Crystal	Symmetry	Case	Method	Remark	Result
acid hydrolysis of the Si–N bond in the silicon nitride cluster model Si(OH)3-NHSiH3 by H3O⁺ in aqueous solution	-	1 additional explicit water molecule(s), etchant 1 mol/L, associative pathway	ωB97M-V/SMD//B3LYP-D4	this method missed its lab check; with so few waters the separated reactants lie too high, so the etchant seems too reactive	electronic energy of the reactant complex relative to the separated reactants -52.6 kJ/mol; electronic energy of the first transition state relative to the separated reactants (Si-O forms) -51.5 kJ/mol; electronic energy of the intermediate relative to the separated reactants (adduct) -62.2 kJ/mol; electronic energy of the second transition state relative to the separated reactants (Si-N breaks and H transfer) -22.9 kJ/mol; electronic energy of the product complex relative to the separated reactants -110.6 kJ/mol
clean copper (100) surface	-	ordered monolayer of the sulfonic acid C6H6O3S (R-SO3H → RSO3* + ½ H2, R = phenyl), coverage 3.94 molecules nm⁻², 2 per surface cell	optB88-vdW on rev-vdW-DF2 geometries	this kind of calculation missed its lab check; such changes were mostly too negative; noisy by about 0.05 eV	change in work function on coating -1.96 eV
one F atom replacing one O atom in amorphous In-Ga-Zn oxide (In:Ga:Zn atomic ratio 5:1:6)	-	oxygen position formerly bound to gallium (1.84 Å) and indium (2.06, 2.16 Å), electron chemical potential at the CBM, atomic references ½F2 and ½O2	HSE06 (relaxed in HSE06)	a learned potential made the glass; not checked against measurements; one site in one model; includes a lasting rearrangement of the glass	formation energy (charge +1) -1.11 eV
rutile magnesium difluoride	-	zinc substituting for magnesium	r²SCAN	-	displacement of the Zn atom from the lattice site (charge -2) 0.92 Å
diamond-cubic germanium	-	chromium substitutional, at the measured lattice, charge -1, spin 3/2, about C3v symmetry, nucleus: Ge with 3 Ge at 2.42 to 2.46 Å and 1 Cr at 2.46 Å, 2.46 Å from the atom with the most spin, mean of 3 alike	PBEsol on HSE06 geometries	may be spin-contaminated; sensitive to the k-mesh; the isotropic part lacks core polarization	isotropic ⁷³Ge hyperfine coupling a 20.4 MHz; axial ⁷³Ge hyperfine coupling b (A∥ = a + 2b) 1.38 MHz
the reaction Al(CH3)2Cl* → Al(CH3)Cl* + CH3* on Al/Ir-terminated IrAl(110) precovered with 7.8 CH3 per nm²	-	1.02 nm² cell	harmonic transition-state theory on optB88-vdW//rev-vdW-DF2	the same calculation in rev-vdW-DF2 missed its lab check on clean surfaces' barriers; the barrier may be too high, as the path starts above the reactants' lowest state; a structure isn't fully relaxed; may be too fast, as any rise to the separated fragments isn't counted	log10 of the forward rate constant in s⁻¹ (200 °C) -16.2; log10 of the forward rate constant in s⁻¹ (300 °C) -11.4; log10 of the forward rate constant in s⁻¹ (400 °C) -8.0; log10 of the reaction probability per collision from the gas (300 °C, if the layer doesn't block it) -23.1
indium monophosphide	F-43m	ordered alloy with N substituting for 1 of 8 P atoms, electrically neutral F-43m cell of In8P7N, tensile test along [111], fully relaxed apart from the imposed strain	r²SCAN	past the peak, where the crystal may have given way	volume change (at 10.3% tensile strain) 7.5 %
hexagonal gallium mononitride	-	complex formed by a nitrogen self-interstitial and phosphorus substituting for nitrogen, charge 0, Cs symmetry, atom: the defect's P, with 1 N and 4 Ga as neighbours	r²SCAN	-	single-atom (Einstein) wavenumber (stiffest axis, with all other atoms held) 627 cm-1; single-atom (Einstein) wavenumber (middle axis, with all other atoms held) 513 cm-1; single-atom (Einstein) wavenumber (softest axis, with all other atoms held) 178 cm-1
YAl3N4	Cm	Mn on Al's site, an ordered alloy, on the 2a site with 4 N neighbours at a mean 1.95 Å, with the pure elements as reservoirs	HSE06	a hybrid suits this metal reservoir poorly; not checked against measurements	formation energy with Fermi level in mid gap 1.94 eV; most stable charge with Fermi level in mid gap -1 e; formation energy with Fermi level at valence band top (charge +3) 0.30 eV; formation energy with Fermi level at valence band top (charge +1) 1.23 eV; formation energy with Fermi level at valence band top (charge 0) 2.08 eV; formation energy with Fermi level at valence band top (charge -1) 3.81 eV
atomic Al adsorbed on Al/Co-terminated CoAl(110) precovered with 5.5 P per nm²	-	0.91 nm² cell	RPBE//rev-vdW-DF2	the same calculation in rev-vdW-DF2 missed its lab check on clean surfaces	formation energy (against Al(s)) -0.37 eV; change in adsorption energy from the clean surface (positive if weaker) -0.02 eV
amorphous In-Ga-Zn oxide (In:Ga:Zn = 4:1:1)	-	O atom (neighbours Ga at 1.88 Å (which has 5 O), Zn at 1.92 Å (4 O), In at 2.07 Å (5 O)), defect-free, quenched sample 5, rearranged to a lower form, 1 eV broadening, energy scale calibrated to ZnO's measured peak	r²SCAN with half a core hole	such values missed their lab check; a learned potential made the glass	onset of the O K-edge absorption (where the cross-section reaches 0.25 Mb) 531.52 eV; centroid of the O K-edge absorption (over 528 to 548 eV) 539.09 eV; peak energy of the O K-edge absorption (1st of 4 peaks) 534.8 eV; peak energy of the O K-edge absorption (2nd of 4 peaks) 540.0 eV; peak energy of the O K-edge absorption (3rd of 4 peaks) 542.7 eV; peak energy of the O K-edge absorption (4th of 4 peaks) 544.9 eV
4H-SiC(0001), with one OH on each top Si atom	-	ordered monolayer of the aminosilane C16H21NSi (O-H* + R-SiMe2(NMe2) → O-SiMe2R* + HNMe2, R = biphenyl-4-yl), 2.44 molecules per nm², 1 per cell	optB88-vdW on rev-vdW-DF2 geometries	this kind of calculation missed its lab check; on the hexagonally stacked one of this polytype's two terraces; such changes were mostly too negative; the uncoated slab has two close forms, which differ in work function	change in work function on coating (the step in the vacuum level, with no band bending) -0.07 eV
exchange reaction SnH3(CH3)(g) + SiH4(g) → SnH4(g) + SiH3CH3(g)	-	-	ωB97X-D3(BJ)	-	activation entropy at 298 K and 1 bar (from separated reactants, singlet path) -141.7 J/(mol K); zero-point contribution to the activation enthalpy (from separated reactants, singlet path) 7.2 kJ/mol
dipalladium silicide	P-62m	Co_i diffusion	PBEsol on r²SCAN geometries	not checked against measurements; the whole cell distorts, so it may depend on the cell's size	migration barrier (in all three dimensions) 1.87 eV; solution energy at the highest saddle (against bulk Co) 3.12 eV
the gas-phase protolysis SiH3Br + H2 → SiH4 + HBr	-	-	ωB97X-D3(BJ)	-	Si-H distance (new bond in the first product) 1.48 Å; Si-H Mayer bond order (new bond in the first product) 0.96; Hirshfeld charge on the Si in the first product 0.29 e; H-Br distance (new bond in the second product) 1.42 Å; H-Br Mayer bond order (new bond in the second product) 0.99
adsorbed CH3CH(CH3)O on Co(0001)	-	-	RPBE//rev-vdW-DF2	the same calculation in rev-vdW-DF2 missed its lab check	formation energy (against CH4(g), H2O(g) and H2(g)) 2.54 eV